DFT results

Crystal & Space group & Theory & Result \\
\hline
Y$_{2}$Co$_{3}$Si$_{5}$ & Ibam, #72 & DFT (r2SCAN) & heat of formation -0.7 eV per atom \\
La3BeAlS7 & P63 & DFT (r2SCAN) & K/μ 1.77; longitudinal acoustic velocity 4.94 km/s; shear wave velocity 2.81 km/s; average speed of sound 3.12 km/s; θ$_{D}$ 329 K; minimum lattice contribution to the thermal conductivity 0.74 W/mK \\
C$_{12}$H$_{18}$N$_{4}$ & P2$_{1}$/c, #14 & r2SCAN+rVV10 & shortest C–H distance 1.07 Å; shortest C–N distance 1.37 Å \\
Ca3Al5 & P63/mmc & DFT (r2SCAN) & volume 23 Å^3/atom \\
La$_{8}$Bi$_{3}$Te$_{4}$Se & R$\bar{3}$m, #166 & r2SCAN+rVV10 & G-modulus 30.9 GPa; E 78.9 GPa; negative ratio of transverse to axial strain 0.28; crystallographic density D$_{x}$ 7.10 g/cm3; K 58.9 GPa; universal elastic anisotropy (A$_{U}$) 2.7 \\
Tl$_{3}$BiPa$_{2}$O$_{9}$ & P$\bar{3}$m1, #164 & DFT (r2SCAN) & average electron effective mass 6.50 m₀ \\
Fe4NiPd3 & C2/m & DFT (r2SCAN) & Fe 3d orbital occupancy per atom 6.6; mean energy of the filled iron 3d states measured from the Fermi level -3.15 eV; Ni 3d orbital occupancy per atom 8.8; mean energy of the filled nickel 3d states measured from the Fermi level -2.04 eV; Pd 4d orbital occupancy per atom 9.3; mean energy of the filled palladium 4d states measured from the Fermi level -3.55 eV \\
TlIn$_{5}$Br$_{6}$ & C2/m, #12 & r2SCAN + spin-orbit coupling & spin-splitting energy ΔE (VB) 0.00 meV; VB spin-splitting coefficient α 0.00 eV Å; conduction-band spin splitting 0.00 meV; spin-splitting parameter α of the conduction band 0.00 eV Å \\